Simulation summary

When an O atom (bonded to 1 In and 2 Ga; 3.35 Å from the defect) at an O vacancy holding one H (charge +1; as H on metal; the missing O was bonded to 1 In, 1 Ga and 2 Zn; nearest metals Ga at 1.9 Å, In at 2.3 Å, Zn at 2.6 Å, Zn at 3.1 Å and In at 3.6 Å) in InGaZnO₄ in the amorphous state is calculated with LAK on r2SCAN geometries (remark: such values missed their lab check; a learned potential made the glass; includes a lasting rearrangement of the glass), the quadrupole coupling C_Q of ¹⁷O is 3.82 MHz. We ran DFT (r2SCAN) on an O atom (bonded to 2 Ga and 2 Zn at 1.89 to 2.15 Å) in amorphous indium gallium zinc oxide with an atomic ratio of In:Ga:Zn = 1:3:6 (undefected host, quenched structure no. 1) (remark: such values missed their lab check; a learned potential made the glass) and found that its quadrupole coupling C_Q of ¹⁷O is -2.02 MHz and its field-gradient asymmetry η is 0.79. We ran HSE06 on r2SCAN geometries on an O atom (neighbours Ga at 1.90 Å (which has 5 O), Ga at 1.94 Å (4 O), Zn at 2.18 Å (4 O), In at 2.25 Å (5 O); 1.91 Å from the defect) at an O vacancy (charge +2; the missing O was bonded to 3 Ga; nearest metals Ga at 1.9 Å, Ga at 1.9 Å, Ga at 2.4 Å, Zn at 2.7 Å and Zn at 3.1 Å) in amorphous indium gallium zinc oxide with an atomic ratio of In:Ga:Zn = 1:3:2 (remark: such values missed their lab check; a learned potential made the glass) and found that its quadrupole coupling C_Q of ¹⁷O is 2.68 MHz and its field-gradient asymmetry η is 0.50. We ran r2SCAN with semicore states on an O atom (bonded to 3 Ga at 1.83 to 1.90 Å) in amorphous Ga-Zn-O with Ga:Zn = 2:1 (undefected host, quenched structure no. 1) (remark: such values missed their lab check; a learned potential made the glass) and found that its quadrupole coupling C_Q of ¹⁷O is 6.13 MHz. When an O atom (bonded to 3 In and 1 Ga; 2.77 Å from the defect) at an O vacancy holding one H (charge +1; as H on metal; the missing O was bonded to 2 In and 2 Ga; nearest metals In at 2.2 Å, Ga at 2.4 Å, Ga at 2.4 Å, In at 2.8 Å and Ga at 3.4 Å) in amorphous In-Ga oxide (In:Ga = 1:1) is calculated with LAK on r2SCAN geometries (remark: such values missed their lab check; a learned potential made the glass), the quadrupole coupling C_Q of ¹⁷O is 2.23 MHz. When an O atom (bonded to 2 In, 1 Ga and 1 Zn at 1.84 to 2.44 Å) in amorphous indium gallium zinc oxide with an atomic ratio of In:Ga:Zn = 5:1:3 (undefected host, quenched structure no. 2) is calculated with LAK on r2SCAN geometries (remark: such values missed their lab check; a learned potential made the glass), the quadrupole coupling C_Q of ¹⁷O is -3.76 MHz. When an O atom (neighbours Zn at 1.92 Å (which has 4 O), Zn at 2.00 Å (4 O), Zn at 2.01 Å (4 O), Zn at 2.05 Å (4 O); 2.42 Å from the defect) at an O vacancy (charge +2; the missing O was bonded to 1 Ga and 3 Zn; nearest metals Zn at 2.2 Å, Zn at 2.4 Å, Ga at 2.4 Å, Zn at 2.6 Å and Ga at 3.1 Å) in amorphous indium gallium zinc oxide with an atomic ratio of In:Ga:Zn = 1:1:4 is calculated with DFT (r2SCAN) (remark: such values missed their lab check; a learned potential made the glass), the quadrupole coupling C_Q of ¹⁷O is -1.44 MHz and the field-gradient asymmetry η is 0.51. When an O atom (bonded to 2 In and 2 Zn; 2.78 Å from the defect) at an O vacancy (charge +2; the missing O was bonded to 3 In; nearest metals In at 2.2 Å, In at 2.5 Å, Ga at 2.7 Å, Zn at 2.7 Å and Zn at 2.8 Å) in amorphous indium gallium zinc oxide with an atomic ratio of In:Ga:Zn = 2:1:1 is calculated with LAK on r2SCAN geometries (remark: such values missed their lab check; a learned potential made the glass; includes a lasting rearrangement of the glass), the quadrupole coupling C_Q of ¹⁷O is -2.79 MHz. When an O atom (bonded to 2 In and 2 Zn; 3.03 Å from the defect) at an O vacancy (charge +2; the missing O was bonded to 1 In, 1 Ga and 2 Zn; nearest metals Zn at 1.8 Å, In at 2.3 Å, Zn at 2.5 Å, Zn at 3.0 Å and Ga at 3.1 Å) in amorphous indium gallium zinc oxide with an atomic ratio of In:Ga:Zn = 1:1:2 is calculated with HSE06 on r2SCAN geometries (remark: such values missed their lab check; a learned potential made the glass; includes a lasting rearrangement of the glass; the sign means little, as η is near 1), the quadrupole coupling C_Q of ¹⁷O is 2.79 MHz. When an O atom (bonded to 3 In; 2.64 Å from the defect) at an O vacancy holding two H (charge 0; as two H on metals; the missing O was bonded to 3 In; nearest metals In at 2.0 Å, In at 2.2 Å, In at 2.5 Å, Zn at 2.6 Å and In at 3.6 Å) in amorphous indium gallium zinc oxide with an atomic ratio of In:Ga:Zn = 3:1:1 is calculated with HSE06 on r2SCAN geometries (remark: such values missed their lab check; a learned potential made the glass), the quadrupole coupling C_Q of ¹⁷O is 5.43 MHz. When an O atom (bonded to 1 Ga and 3 Zn; 3.94 Å from the defect) at interstitial H (charge +1; as a hydroxyl; nearest metals Zn at 2.3 Å, Zn at 2.4 Å, Zn at 2.5 Å, Zn at 2.8 Å and Zn at 3.2 Å) in amorphous Ga-Zn oxide (Ga:Zn = 1:1) is calculated with LAK on r2SCAN geometries (remark: such values missed their lab check; a learned potential made the glass), the quadrupole coupling C_Q of ¹⁷O is 1.83 MHz. We ran HSE06 on r2SCAN geometries on an O atom (bonded to 2 In and 2 Zn; 2.51 Å from the defect) at interstitial H (charge +1; as a hydroxyl; nearest metals Ga at 2.4 Å, Zn at 2.5 Å, In at 2.5 Å, Zn at 2.7 Å and In at 2.7 Å) in amorphous In-Ga-Zn oxide (In:Ga:Zn = 4:2:3) (remark: such values missed their lab check; a learned potential made the glass) and found that its quadrupole coupling C_Q of ¹⁷O is -1.59 MHz. We ran HSE06 on r2SCAN geometries on an O atom (bonded to 2 In and 2 Zn; 2.85 Å from the defect) at interstitial H (charge -1; as H on metal; nearest metals Ga at 1.6 Å, Zn at 2.1 Å, In at 3.1 Å, Zn at 3.2 Å and In at 3.3 Å) in amorphous indium gallium zinc oxide with an atomic ratio of In:Ga:Zn = 3:1:2 (remark: such values missed their lab check; a learned potential made the glass; usually not the lowest form at this charge; includes a lasting rearrangement of the glass) and found that its quadrupole coupling C_Q of ¹⁷O is -2.09 MHz. When an O atom (bonded to 1 In and 3 Zn at 1.92 to 2.25 Å) (the higher in coupling of 2 such) in amorphous In-Zn-O with In:Zn = 1:5 (undefected host, quenched structure no. 1) is calculated with r2SCAN with semicore states (remark: such values missed their lab check; a learned potential made the glass), the quadrupole coupling C_Q of ¹⁷O is -1.59 MHz. We ran DFT (r2SCAN) on an O atom (bonded to 1 In, 1 Ga and 1 Zn; 3.42 Å from the defect) at interstitial H (charge -1; as a hydroxyl; nearest metals Ga at 2.6 Å, In at 2.6 Å, Ga at 2.6 Å, In at 2.7 Å and Ga at 3.1 Å) in amorphous indium gallium zinc oxide with an atomic ratio of In:Ga:Zn = 2:2:1 (remark: such values missed their lab check; a learned potential made the glass; it may ionize in a larger cell; metals trap two of the electrons, and in HSE06 such forms are almost never as stable as charge +1) and found that its quadrupole coupling C_Q of ¹⁷O is -3.70 MHz and its field-gradient asymmetry η is 0.70. When an O atom (bonded to 3 In and 1 Ga; 3.69 Å from the defect) at interstitial H (charge +1; as a hydroxyl; nearest metals Ga at 2.4 Å, In at 2.5 Å, Ga at 2.5 Å, In at 2.5 Å and In at 2.6 Å) in amorphous In-Ga-O with In:Ga = 3:1 is calculated with DFT (r2SCAN) (remark: such values missed their lab check; a learned potential made the glass; the structure isn't a minimum in HSE06), the quadrupole coupling C_Q of ¹⁷O is 2.84 MHz and the field-gradient asymmetry η is 0.58. We ran LAK on r2SCAN geometries on an O atom (bonded to 4 In; 3.09 Å from the defect) at an O vacancy (charge +2; the missing O was bonded to 3 In; nearest metals In at 2.5 Å, In at 2.9 Å, In at 3.2 Å, In at 3.6 Å and In at 3.8 Å) in In₂O₃ in the amorphous state (remark: such values missed their lab check; a learned potential made the glass; includes a lasting rearrangement of the glass) and found that its quadrupole coupling C_Q of ¹⁷O is 1.67 MHz. When an O atom (bonded to 2 In, 1 Ga and 1 Zn at 1.82 to 2.34 Å) in amorphous indium gallium zinc oxide with an atomic ratio of In:Ga:Zn = 3:2:1 (undefected host, quenched structure no. 1) is calculated with DFT (r2SCAN) (remark: such values missed their lab check; a learned potential made the glass), the quadrupole coupling C_Q of ¹⁷O is -3.07 MHz and the field-gradient asymmetry η is 0.36. When an O atom (bonded to 3 In; 2.77 Å from the defect) at an O vacancy holding one H (charge -1; as H on metal; the missing O was bonded to 3 In and 1 Zn; nearest metals Ga at 1.7 Å, In at 1.7 Å, In at 2.5 Å, In at 2.9 Å and Zn at 3.2 Å) in amorphous In-Ga-Zn oxide (In:Ga:Zn = 4:1:1) is calculated with DFT (r2SCAN) (remark: such values missed their lab check; a learned potential made the glass; metals trap two of the electrons, and in HSE06 such forms are almost never as stable as charge +1; the sign means little, as η is near 1), the quadrupole coupling C_Q of ¹⁷O is 3.19 MHz and the field-gradient asymmetry η is 0.99. When an O atom (bonded to 2 In and 2 Zn; 3.88 Å from the defect) at interstitial H (charge -1; as a hydroxyl; nearest metals Zn at 2.4 Å, Zn at 2.5 Å, In at 2.6 Å, In at 2.6 Å and In at 2.8 Å) in amorphous In-Zn-O with In:Zn = 1:2 is calculated with HSE06 on r2SCAN geometries (remark: such values missed their lab check; a learned potential made the glass; it may ionize in a larger cell; metals trap two of the electrons, and in HSE06 such forms are almost never as stable as charge +1; includes a lasting rearrangement of the glass), the quadrupole coupling C_Q of ¹⁷O is -1.38 MHz. When an O atom (bonded to 3 In and 1 Zn; 3.13 Å from the defect) at interstitial H (charge +1; as a hydroxyl; nearest metals In at 2.6 Å, In at 2.6 Å, In at 3.0 Å, In at 3.1 Å and In at 3.2 Å) in amorphous indium gallium zinc oxide with an atomic ratio of In:Ga:Zn = 10:1:1 is calculated with HSE06 on r2SCAN geometries (remark: such values missed their lab check; a learned potential made the glass; includes a lasting rearrangement of the glass), the quadrupole coupling C_Q of ¹⁷O is 2.31 MHz. We ran DFT (r2SCAN) on an O atom (bonded to 2 Ga and 1 Zn; 3.87 Å from the defect) at interstitial H (charge -1; as a hydroxyl; nearest metals In at 2.6 Å, Ga at 2.6 Å, In at 2.6 Å, Ga at 2.9 Å and Ga at 3.3 Å) in amorphous indium gallium zinc oxide with an atomic ratio of In:Ga:Zn = 1:2:1 (remark: such values missed their lab check; a learned potential made the glass; metals trap two of the electrons, and in HSE06 such forms are almost never as stable as charge +1; includes a lasting rearrangement of the glass; the sign means little, as η is near 1) and found that its quadrupole coupling C_Q of ¹⁷O is 3.86 MHz and its field-gradient asymmetry η is 0.94. We ran DFT (r2SCAN) on an O atom (neighbours Ga at 1.85 Å (which has 4 O), Zn at 2.02 Å (4 O), Zn at 2.03 Å (4 O), Zn at 2.20 Å (4 O); 2.89 Å from the defect) at an O vacancy (charge 0; the missing O was bonded to 2 Ga and 1 Zn; nearest metals Ga at 1.5 Å, Ga at 1.6 Å, Zn at 2.0 Å, Zn at 2.7 Å and Zn at 3.6 Å) in amorphous Ga-Zn-O with Ga:Zn = 1:2 (remark: such values missed their lab check; a learned potential made the glass) and found that its quadrupole coupling C_Q of ¹⁷O is 3.66 MHz and its field-gradient asymmetry η is 0.21. We ran HSE06 on r2SCAN geometries on an O atom (bonded to 3 In and 1 Zn; to 4 In without the defect; 3.46 Å from the defect) at an O vacancy (charge 0; the missing O was bonded to 4 In; nearest metals In at 1.8 Å, In at 2.0 Å, In at 2.8 Å, In at 2.8 Å and In at 3.7 Å) in amorphous In-Zn-O with In:Zn = 5:1 (remark: such values missed their lab check; a learned potential made the glass; the structure isn't a minimum in HSE06; it may ionize in a larger cell; includes a lasting rearrangement of the glass) and found that its quadrupole coupling C_Q of ¹⁷O is 3.44 MHz.